| crystal | symmetry | system | method | remark | result |
|---|---|---|---|---|---|
| Mo(CH<sub>2</sub>CHCHCH<sub>2</sub>)(CH<sub>2</sub>CHCHCH)(a) → Mo(CH<sub>2</sub>CHCHCH<sub>2</sub>)(a) + CH<sub>2</sub>CHCHCH(a) on the molybdenum (110) surface | - | - | harmonic transition-state theory on optB88-vdW//rev-vdW-DF2 | the same calculation in rev-vdW-DF2 missed its lab check on barriers | log10(k<sub>1</sub>/s⁻¹), forward step, T = 200 °C 3.5; log10(k<sub>1</sub>/s⁻¹), forward step, T = 300 °C 5.1; log10(k<sub>1</sub>/s⁻¹), forward step, T = 400 °C 6.2; log10 k<sub>b</sub> (s⁻¹ per site, unit coverages) at 300 °C 4.1 |
| Si(CH<sub>3</sub>)<sub>4</sub> + HCOOH → Si(CH<sub>3</sub>)<sub>3</sub>(OCHO) + CH<sub>4</sub> TS (protolysis, gas phase) | - | on the singlet potential energy surface | ωB97X-D3(BJ) | - | d(H–C) of the forming bond 1.29 Å; Mayer bond order of the incipient H···C bond 0.51 |
| rutile TiO<sub>2</sub> with 2 Al_Ti and 1 V_O per 8-f.u. cell | - | film orientation: (100), biaxial strain: +1%, configuration: lowest-energy found, space group: P1, axes: ideal rutile, single domain, T: 0 K, strain fixed | DFT-PBEsol | the same calculation in r2SCAN+rVV10 missed its lab check; r2SCAN+rVV10 missed a lab check of how strain shifts anatase's soft mode; undoped rutile TiO2 comes out much too soft | induced out-of-plane polarisation at a field of 1 MV/cm, in the softer sense 2.49 μC/cm²; out-of-plane energy storage density at 1 MV/cm (softer polarity) 1.25 J/cm³ |
| AlMe3 adsorbed on bare amorphous Al2O3 | - | coverage 0.90 per nm², intact | r²SCAN+rVV10 | not checked against measurements; one small patch, and a learned potential made the glass; counts from the monomer, though the vapour can be largely dimers; at best metastable, as a reacted form is lower in r2SCAN+rVV10 | binding energy to the surface (negative if bound) -2.61 eV |
| bare Co(0001) | - | S atom (bonded to H and C, and to 2 Co of the surface) of intact adsorbed EtSH, coverage 1.19 per nm² | r²SCAN ΔSCF on r²SCAN+rVV10 geometries | its lab check passed, but had no case like this; at best metastable, as a reacted form is lower | S 2p3/2 binding energy (referenced to the Fermi level, calibrated to one measured line) 163.87 eV |
| a-SiO<sub>2</sub> with an OH site density of 4.1 sites/nm² | - | reaction O-H* + Hf(MeCp)2Me(OMe) → O-Hf(MeCp)2Me* + MeOH (Hf(MeCp)2Me(OMe) = methoxo(methyl)bis(methylcyclopentadienyl)hafnium) at a full inhibitor layer of trimethoxy(propyl)silane (bound by Si(nPr)(OMe)3 + H* → SiC5H13O2* + CH4O; 2.8 per nm²), less one molecule per cell,, supercell area of 1.45 nm² | ωB97M-V//r²SCAN+rVV10 | not checked against measurements; one patch of a glass that a learned potential made; the slab has a lower form | apparent activation energy relative to the separated reactants -0.23 eV; activation barrier from the adsorbed state 0.80 eV; shift of the transition-state energy by the inhibitor, inhibited less uninhibited surface, each at its best site 0.69 eV; reaction energy between isolated reactants and isolated products -0.33 eV |
| a-HfO<sub>2</sub> with an OH site density of 6.7 sites/nm² | - | reaction OH* + BuNH2 → C4H10N* + H2O (BuNH2 = butylamine), lateral cell area 1.19 nm², under 10 Pa of gas | transition-state theory on HSE06-D3(BJ)//r²SCAN+rVV10 | r2SCAN+rVV10 missed its lab check on sticking probabilities; one patch of a glass that a learned potential made | lg(r<sub>net</sub> / s⁻¹) per site, competing pathways excluded, T = 150 °C -4.6; lg(r<sub>net</sub> / s⁻¹) per site, competing pathways excluded, T = 250 °C -0.7; lg(r<sub>net</sub> / s⁻¹) per site, competing pathways excluded, T = 350 °C 0.2; lg(r<sub>net</sub> / s⁻¹) per site, competing pathways excluded, T = 450 °C 0.4 |
| TiH<sub>2</sub> + H⁻ channel of DEA to gaseous TiH<sub>3</sub> | - | - | B2GP-PLYP-D3(BJ)//ωB97X-D3(BJ) | not checked against measurements | thermodynamic threshold energy at 0 K 1.95 eV |
| Lu-Pd-In compound LuPdIn | P-62m | no grain boundaries, completely diffuse surface scattering, orientation average | r²SCAN + a Boltzmann size-effect model | not checked against measurements; its bulk resistivity comes from a calculation that missed its lab check; the phonons aren't converged | 295 K resistivity of a square nanowire, 5 nm × 5 nm cross-section 87.5 μΩ·cm; 295 K resistivity of a square nanowire, 10 nm × 10 nm cross-section 66.3 μΩ·cm; 295 K resistivity of a square nanowire, 20 nm × 20 nm cross-section 55.6 μΩ·cm; 295 K resistivity of a square nanowire, 50 nm × 50 nm cross-section 49.6 μΩ·cm |
| the third transition state in the aqueous cleavage of the Si-N bond of Si(NH2)2(OH)-NHSiH3 (a cluster model of silicon nitride) by HCl | - | 3 further explicit waters, etchant at 1 mol/L, its parts already together, associative path; at this point: Si-Cl forms | ωB97M-V/SMD//B3LYP-D4 | - | Wiberg bond index of the Si–N bond to the leaving group 0.41; IAO atomic charge at the Si centre 1.71 e; net atomic charge of the leaving N from IAO population analysis -0.93 e; Wiberg bond order of the Si–Cl bond being formed 0.26 |
| unfunctionalized Cu<sub>2</sub>O(111) | - | ordered monolayer of the thiol C4H10S (R-SH → RS* + H*, R = butyl, H* on a surface anion), areal density 3.23 nm⁻², 1-molecule supercell | rev-vdW-DF2 | this kind of calculation missed its lab check; a non-stoichiometric surface may be more stable; includes a rearrangement of the surface | d<sub>SAM</sub> (top uncoated-surface atom to top adsorbate atom, excl. H) 4.7 Å |
| gas-phase dissociative electron attachment e⁻ + Ge(O)Me → GeMe + O⁻ | - | - | PBE0-D3(BJ)//ωB97X-D3(BJ) | not checked against measurements | thermodynamic threshold energy at 0 K 3.19 eV |
| CuCl<sub>2</sub>(001) | - | top Cu atom (originally bonded to 4 Cl) carrying 1 THF, cell area 1.67 nm² | r²SCAN+rVV10 | a lower magnetic state may exist; a state may be metastable | q<sub>Bader</sub>(Cu) 1.07 e; total ligand charge by Bader partitioning 0.13 e; outward movement of the Cu atom 1.44 Å; minimum bond length of the Cu atom to the surface 2.26 Å; residual coordination number of the Cu atom to the surface 4 |
| gaseous GaCl2(OSiMe3)⁺ | - | doublet, cation of: dichloro(trimethylsiloxo)gallium | ωB97X-D3(BJ) | - | min. Ga-Cl distance (centre to ligand) 2.074 Å; longest Ga–Cl distance from the central atom to a ligand 2.102 Å; Ga–O interatomic distance 1.804 Å; ∠Cl–Ga–Cl 130 °; Cl-Ga-O bond angle (min.) 111 °; largest chlorine–gallium–oxygen bond angle 118 ° |
| Si dangling bond back-bonded to three O atoms near the interface of SiO<sub>2</sub> on Si<sub>0.75</sub>Ge<sub>0.25</sub>(001) strained to Si | - | 3.6 Å into the amorphous SiO2 from interface 2, total charge 0, reaction: Si• + HF → Si-F + H | r²SCAN + harmonic transition-state theory | one path at one site in one model; the released atom ends up bonded, not free; only H's modes are counted; no tunnelling; not checked against measurements | k<sub>H</sub>/k<sub>D</sub> for the forward reaction at 125 °C 4.7; k<sub>H</sub>/k<sub>D</sub> for the forward reaction at 400 °C 2.6 |
| splitting of adsorbed SiCl<sub>2</sub>I<sub>2</sub> into adsorbed SiCl<sub>2</sub>I and one iodine adatom on the silicon-terminated (210) face of TiSi (axis lengths b < c < a) | - | - | harmonic transition-state theory on optB88-vdW//rev-vdW-DF2 | the same calculation in rev-vdW-DF2 missed its lab check on barriers; an adsorbate has partly split; the barrier may be too low, as DFT didn't follow the whole path; it probably has a faster way to split | log10(k<sub>1</sub>/s⁻¹), forward step, T = 200 °C 12.2; log10(k<sub>1</sub>/s⁻¹), forward step, T = 300 °C 12.3; log10(k<sub>1</sub>/s⁻¹), forward step, T = 400 °C 12.3 |
| electron-impact ion-pair formation from gas-phase WCl<sub>6</sub> giving WCl<sub>5</sub>⁺ and Cl⁻ | - | - | ωB97M-V//ωB97X-D3(BJ) | not checked against measurements | thermodynamic threshold energy at 0 K 7.10 eV |
| substrate-free Hf<sub>0.5</sub>Zr<sub>0.5</sub>O<sub>2</sub> film with a thickness of 8 cation layers, cut parallel to the (101) plane of the polar Pca21 crystal | - | polar along c, Hf and Zr ordered in alternate layers, after adsorption of 2 H<sub>2</sub>O on each face of the 37 Å² cell | r²SCAN+rVV10 | not checked against measurements; it may have no barrier to the lower form; sensitive to the arrangement of H; only metastable | vacuum level of the positively polarized surface relative to the negatively polarized surface -2.99 eV; change in ionization potential relative to the bare film (from the bulk VBM, averaged over both surfaces) -0.26 eV |
| fifth transition state in the aqueous cleavage of the Si-N bond of SiF3-NHSiH3 (a cluster model of silicon nitride) by H2F3⁻ | - | 3 further explicit waters, etchant at 1 mol/L, associative path; at this point: Si-N breaks | B3LYP-D4/C-PCM | - | silicon–nitrogen separation along the bond to the leaving group 3.138 Å; magnitude of the unstable-mode frequency 69 cm-1 |
| interstitial H near the interface of monoclinic HfO2(001) on amorphous SiO2 | - | 1.5 Å into the amorphous SiO2 from interface 1, bonded to 1 O at charge +1, bonded to 1 Hf + 1 Si at charge -1 | hybrid DFT (HSE06) | one site in one model | total spin magnetic moment (q = -1) 0.00 μB; H–Si bond length, the shortest bond of the H atom, in charge state -1 1.53 Å; IAO partial charge on H (charge state -1) -0.23 e |
| gaseous Ru(CNMe) | - | name: (methyl isocyanide)ruthenium | r²SCAN-D4//ωB97X-D3(BJ) | not checked against measurements | vertical IP 6.54 eV; IP_ad 6.52 eV; vertical EA 0.57 eV; AEA 1.01 eV; E(neutral) − E(anion) at the anion's equilibrium geometry 1.09 eV |
| dissociation of adsorbed SiCl<sub>3</sub>OCH(CH<sub>3</sub>)<sub>2</sub> into SiCl<sub>2</sub>OCH(CH<sub>3</sub>)<sub>2</sub>* and Cl* on Si-terminated C54 TiSi<sub>2</sub>(111) | - | - | harmonic transition-state theory on r²SCAN+rVV10//rev-vdW-DF2 | the same calculation in rev-vdW-DF2 missed its lab check on barriers | log10(k<sub>1</sub>/s⁻¹), forward step, T = 200 °C 3.8; log10(k<sub>1</sub>/s⁻¹), forward step, T = 300 °C 5.3; log10(k<sub>1</sub>/s⁻¹), forward step, T = 400 °C 6.4; log10 k<sub>b</sub> (s⁻¹ per site, unit coverages) at 300 °C -0.4; log10 of the reactive sticking probability at 300 °C -7.4 |
| splitting of adsorbed CH<sub>2</sub>NH into adsorbed CHNH and one hydrogen adatom on the silicon-terminated (210) face of HfSi (axis lengths b < c < a) | - | - | RPBE//rev-vdW-DF2 | not checked against measurements | Δ<sub>r</sub>E for separately adsorbed species 0.32 eV |
| Ta(CH<sub>3</sub>O)<sub>2</sub>(NH)(ads) → Ta(CH<sub>3</sub>O)<sub>2</sub>N(ads) + H(ads) on ε-TaN(10-11) (N termination) | - | - | RPBE//rev-vdW-DF2 | this method puts whole depositions too far uphill | Δ<sub>r</sub>E for separately adsorbed species -0.64 eV |
| organosilicate glass (SiCOH) with CH3/Si = 1/3 (Si<sub>30</sub>C<sub>10</sub>O<sub>55</sub>H<sub>30</sub> model) | - | reaction Si-O + H2 → Si-H + H-O of one molecule with one Si-O bond, for one representative 1.61 Å Si–O bond, attacked Si coordinated by 4 O, leaving O by 2 Si, Si–O–Si angle 132° | rev-vdW-DF2 on r²SCAN+rVV10 geometries | barely checked against measurements; the glass is a bond-switching model; probably about 0.2 eV too low, to judge by coupled cluster on molecules | barrier height ΔE‡ relative to the infinitely separated molecule and glass 2.54 eV; activation barrier ΔE‡ referenced to the molecule's most stable precursor state at the bond 2.63 eV |
| ZnInGaO<sub>4</sub> (zinc indium gallium oxide) | R3m | Ir<sub>In</sub> defect | DFT (r2SCAN) | the spin is unsure | unpaired electron number in the q = +3 state 3; unpaired electron number in the q = +2 state 2; unpaired electron number in the q = +1 state 1; unpaired electron number in the q = 0 state 0.0; on-site magnetic moment of Ir in the +3 charge state, integrated over the PAW sphere 1.50 μB; on-site magnetic moment of Ir in the +2 charge state, integrated over the PAW sphere 1.22 μB |
| Zn(OH)(H<sub>2</sub>O)<sub>2</sub>-OGa(OH)<sub>2</sub>(H<sub>2</sub>O) + HF<sub>2</sub>⁻ reaction in water (Zn-O cleavage, cluster model of In, Ga, Zn or Sn oxide, e.g. IGZO, ITO) | - | 1 M etchant, 3 more waters treated explicitly, bond from the metal to the incoming group forms first | ωB97M-V/C-PCM//B3LYP-D4 | this method missed its lab check; the metal has fewer neighbors than in many solids, so may react far more easily than its film; the metal may hold too few waters; ωB97M-V's barriers on metals are below measured ones; forms with a further bridge, which can be much lower, were left out | Gibbs free energy barrier at 25 °C (largest rise from the reactants or any preceding minimum) 16.8 kJ mol⁻¹; log10 of the per-bond transition state theory rate in s⁻¹ at 25 °C in 1 M etchant 9.9 |
| gaseous In(NH3)⁺ | - | singlet, cation of: ammineindium | ωB97X-D3(BJ) | - | In–N interatomic distance 2.506 Å |
| amorphous mixed oxide of indium, gallium and zinc in the atomic proportions 3:1:2 | - | In atom (bonded to 5 O at 2.10 to 2.23 Å), pristine, quenched model 2 | LAK on r²SCAN geometries | such values missed their lab check, which had only other elements; a learned potential made the glass | C_Q(¹¹⁵In) -169 MHz |
| Ru | P63/mmc | free-standing 0.68 nm thick (11-20) film, 5 atomic layers | PBEsol on rescaled r²SCAN geometries | functionals differ widely on its moments | maximum atomic magnetic moment 0.00 μB |
| amorphous In-Zn oxide (In:Zn = 1:5) | - | Zn atom (neighbours O at 1.98, 2.01 and 2.02 Å; H at 1.69 Å; nearest metal Zn at 2.79 Å; 1.68 Å from the defect) at an O vacancy holding one H (charge -1; as H on metal; the missing O was bonded to 4 Zn; nearest metals Zn at 1.8 Å, Zn at 1.9 Å, Zn at 2.1 Å, Zn at 2.7 Å and Zn at 3.1 Å) | LAK on r²SCAN geometries | such values missed their lab check; a learned potential made the glass; it may ionize in a larger cell; metals trap two of the electrons, and in HSE06 such forms are almost never as stable as charge +1 | ⁶⁷Zn NMR quadrupolar coupling parameter C_Q 14.0 MHz; EFG asymmetry parameter η 0.38 |
| Ca–Te pair (neutral atoms, isolated) | - | Ca → Te (at rest), vs. E<sub>lab</sub>, classical scattering on the repulsive part of V(r), lowest state found | scalar-relativistic r²SCAN | not checked against measurements | nuclear stopping cross section at 131 eV 236 eV Å²; nuclear stopping cross section at 394 eV 417 eV Å²; nuclear stopping cross section at 1314 eV 695 eV Å²; nuclear stopping cross section at 3942 eV 1040 eV Å² |